Relaxed structures from a DFT study of MoF2 adsorbed on Mo/Si-terminated tetragonal MoSi2(110)

They can include metastable forms and reference structures, such as a clean host or a free molecule. Learned potentials proposed many of the starting structures, and made any amorphous part.

A slab (F2Mo29Si56), relaxed in rev-vdW-DF2 with the first 42 atoms held:
87
Lattice="12.0174 0 0 -6.0044 10.4182 0 0 0 22.5" pbc="T T F"
Si 10.746 0.245 6
Mo 8.155 0.744 6
Si 5.564 1.243 6
Si 3.021 1.733 6
Mo 0.43 2.232 6
Si 9.857 2.732 6
Si 7.314 3.222 6
Mo 4.723 3.721 6
Si 2.132 4.22 6
Si -0.411 4.71 6
Mo -3.002 5.209 6
Si 6.424 5.708 6
Si 3.881 6.198 6
Mo 1.29 6.697 6
Si -1.301 7.197 6
Si -3.844 7.686 6
Mo 5.583 8.186 6
Si 2.992 8.685 6
Si 0.449 9.175 6
Mo -2.142 9.674 6
Si -4.733 10.173 6
Mo 0 0 8.274
Si 9.426 0.499 8.274
Si 6.884 0.989 8.274
Mo 4.293 1.488 8.274
Si 1.702 1.988 8.274
Si -0.841 2.477 8.274
Mo 8.585 2.977 8.274
Si 5.994 3.476 8.274
Si 3.451 3.966 8.274
Mo 0.86 4.465 8.274
Si -1.731 4.964 8.274
Si 7.744 5.454 8.274
Mo 5.153 5.953 8.274
Si 2.562 6.452 8.274
Si 0.019 6.942 8.274
Mo -2.572 7.441 8.274
Si 6.854 7.941 8.274
Si 4.312 8.431 8.274
Mo 1.721 8.93 8.274
Si -0.871 9.429 8.274
Si -3.413 9.919 8.274
Mo 8.152 0.735 10.527
Mo 0.43 2.232 10.495
Mo 4.725 3.73 10.527
Mo 9.006 5.216 10.514
Mo 1.291 6.705 10.546
Mo 5.582 8.178 10.546
Mo -2.133 9.667 10.514
Si -4.719 10.18 10.55
Si 10.748 0.258 10.555
Si 5.571 1.243 10.562
Si 3.023 1.725 10.56
Si 9.855 2.74 10.56
Si 7.307 3.221 10.562
Si 2.13 4.207 10.554
Si -0.425 4.703 10.55
Si 6.414 5.712 10.58
Si 3.877 6.202 10.602
Si -1.298 7.196 10.564
Si -3.845 7.687 10.564
Si 2.996 8.681 10.602
Si 0.46 9.171 10.58
Mo 0.035 0.05 12.689
Mo 4.309 1.48 12.707
Mo 8.569 2.984 12.707
Mo 0.826 4.414 12.689
Mo -2.572 7.442 12.708
Si 9.423 0.583 12.819
Si 6.901 0.97 12.828
Si 1.697 1.999 12.808
Si -0.836 2.465 12.809
Si 5.977 3.495 12.828
Si 3.454 3.882 12.819
Si -1.771 4.957 12.818
Si 7.742 5.442 12.812
Mo 5.114 5.956 12.813
Si -0.028 6.877 12.829
Si 6.902 8.006 12.828
Mo 1.759 8.928 12.812
Si -0.868 9.441 12.812
Si -3.372 9.926 12.817
Si 2.449 6.262 12.851
Si 4.424 8.622 12.853
Mo 3.44 7.438 14.611
F 4.96 6.223 15.042
F 1.922 8.656 15.04

A slab (F2Mo29Si56), relaxed in rev-vdW-DF2 with the first 42 atoms held:
87
Lattice="12.0174 0 0 -6.0044 10.4182 0 0 0 22.5" pbc="T T F"
Si 10.746 0.245 6
Mo 8.155 0.744 6
Si 5.564 1.243 6
Si 3.021 1.733 6
Mo 0.43 2.232 6
Si 9.857 2.732 6
Si 7.314 3.222 6
Mo 4.723 3.721 6
Si 2.132 4.22 6
Si -0.411 4.71 6
Mo -3.002 5.209 6
Si 6.424 5.708 6
Si 3.881 6.198 6
Mo 1.29 6.697 6
Si -1.301 7.197 6
Si -3.844 7.686 6
Mo 5.583 8.186 6
Si 2.992 8.685 6
Si 0.449 9.175 6
Mo -2.142 9.674 6
Si -4.733 10.173 6
Mo 0 0 8.274
Si 9.426 0.499 8.274
Si 6.884 0.989 8.274
Mo 4.293 1.488 8.274
Si 1.702 1.988 8.274
Si -0.841 2.477 8.274
Mo 8.585 2.977 8.274
Si 5.994 3.476 8.274
Si 3.451 3.966 8.274
Mo 0.86 4.465 8.274
Si -1.731 4.964 8.274
Si 7.744 5.454 8.274
Mo 5.153 5.953 8.274
Si 2.562 6.452 8.274
Si 0.019 6.942 8.274
Mo -2.572 7.441 8.274
Si 6.854 7.941 8.274
Si 4.312 8.431 8.274
Mo 1.721 8.93 8.274
Si -0.871 9.429 8.274
Si -3.413 9.919 8.274
Mo 8.158 0.757 10.522
Mo 0.435 2.23 10.511
Mo 4.721 3.718 10.511
Si -0.398 4.707 10.543
Si 6.411 5.711 10.543
Mo 1.292 6.7 10.511
Mo 5.578 8.188 10.511
Mo -2.144 9.661 10.522
Si 10.741 0.249 10.568
Si 5.568 1.241 10.567
Si 3.021 1.727 10.567
Si 9.857 2.736 10.589
Si 7.315 3.226 10.589
Si 2.147 4.215 10.557
Mo -3.002 5.209 10.559
Si 3.866 6.203 10.557
Si -1.302 7.192 10.589
Si -3.844 7.683 10.589
Si 2.992 8.691 10.567
Si 0.445 9.177 10.567
Si -4.728 10.169 10.568
Mo 0 0 12.709
Mo 4.292 1.462 12.71
Mo 0.886 4.458 12.691
Mo 5.127 5.96 12.691
Mo 1.721 8.956 12.71
Si 9.394 0.516 12.824
Si 6.919 0.984 12.826
Si 1.694 1.983 12.829
Si -0.765 2.446 12.824
Mo 8.591 3.015 12.814
Si 5.912 3.465 12.827
Si 3.48 3.951 12.843
Si -1.581 4.935 12.819
Si 7.594 5.484 12.818
Si 2.533 6.467 12.843
Si 0.101 6.953 12.827
Mo -2.578 7.403 12.814
Si 6.778 7.972 12.824
Si 4.319 8.435 12.829
Si -0.906 9.434 12.826
Si -3.381 9.902 12.824
Mo -3.002 5.209 14.679
F 8.649 3.3 15.072
F -2.638 7.118 15.072

A slab (F2Mo29Si56), relaxed in rev-vdW-DF2 with the first 42 atoms held:
87
Lattice="12.0174 0 0 -6.0044 10.4182 0 0 0 22.5" pbc="T T F"
Si 10.746 0.245 6
Mo 8.155 0.744 6
Si 5.564 1.243 6
Si 3.021 1.733 6
Mo 0.43 2.232 6
Si 9.857 2.732 6
Si 7.314 3.222 6
Mo 4.723 3.721 6
Si 2.132 4.22 6
Si -0.411 4.71 6
Mo -3.002 5.209 6
Si 6.424 5.708 6
Si 3.881 6.198 6
Mo 1.29 6.697 6
Si -1.301 7.197 6
Si -3.844 7.686 6
Mo 5.583 8.186 6
Si 2.992 8.685 6
Si 0.449 9.175 6
Mo -2.142 9.674 6
Si -4.733 10.173 6
Mo 0 0 8.274
Si 9.426 0.499 8.274
Si 6.884 0.989 8.274
Mo 4.293 1.488 8.274
Si 1.702 1.988 8.274
Si -0.841 2.477 8.274
Mo 8.585 2.977 8.274
Si 5.994 3.476 8.274
Si 3.451 3.966 8.274
Mo 0.86 4.465 8.274
Si -1.731 4.964 8.274
Si 7.744 5.454 8.274
Mo 5.153 5.953 8.274
Si 2.562 6.452 8.274
Si 0.019 6.942 8.274
Mo -2.572 7.441 8.274
Si 6.854 7.941 8.274
Si 4.312 8.431 8.274
Mo 1.721 8.93 8.274
Si -0.871 9.429 8.274
Si -3.413 9.919 8.274
Mo 8.155 0.743 10.522
Mo 0.436 2.228 10.51
Mo 4.716 3.718 10.512
Mo 1.287 6.697 10.514
Mo 5.584 8.184 10.512
Mo -2.142 9.679 10.504
Si 10.741 0.245 10.579
Si 5.57 1.24 10.579
Si 3.022 1.73 10.566
Si 9.874 2.72 10.564
Si 7.294 3.218 10.565
Si 2.14 4.216 10.563
Si -0.408 4.702 10.563
Mo 9.011 5.192 10.569
Si 6.418 5.704 10.562
Si 3.872 6.201 10.562
Si -1.304 7.202 10.587
Si -3.84 7.691 10.585
Si 2.993 8.682 10.565
Si 0.445 9.174 10.56
Si -4.731 10.172 10.559
Mo 0.007 0 12.718
Mo 4.289 1.477 12.72
Mo 0.874 4.455 12.704
Mo 5.136 5.956 12.705
Mo 1.719 8.932 12.711
Si 1.675 1.991 12.814
Si -0.81 2.471 12.847
Mo 8.586 2.97 12.789
Si 3.487 3.955 12.825
Si -1.65 5.018 12.843
Si 7.687 5.532 12.841
Si 2.529 6.452 12.821
Si 0.068 6.947 12.841
Mo -2.571 7.46 12.764
Si 6.81 7.958 12.834
Si 4.337 8.431 12.807
Si -0.896 9.427 12.793
Si -3.39 9.913 12.792
Si 9.393 0.499 12.854
Si 6.919 0.982 12.856
Si 5.96 3.479 12.854
Mo 8.858 4.403 14.782
F -1.508 4.146 15.697
F 7.23 4.782 15.698
